Computed values

hybrid DFT (HSE06) run on rock-salt magnesium oxide, point defect Ar_i (remark: the carriers may be the host's own; a lower state may be missing; the guest may have taken a host atom's site; this method missed its lab check) finished: upper limit of the stable charge-state range = 2 e
DD-RSH-CAM run on C40 molybdenum disilicide, point defect Sb_Si (remark: a further charge may be stable; this method missed its lab check) finished: upper limit of the stable charge-state range = 1 e, minimum stable charge state = 0.00 e
r2SCAN with HSE06 band edges run on HfZrO4 (Cmmm), interstitial Mg (remark: a lower state may be missing; a further charge may be stable) finished: upper limit of the stable charge-state range = 2 e, minimum stable charge state = 0.00 e
DD-RSH-CAM run on 2H-molybdenum disulfide, point defect Bi_S (remark: this method missed its lab check) finished: upper limit of the stable charge-state range = 0.00 e, minimum stable charge state = -1 e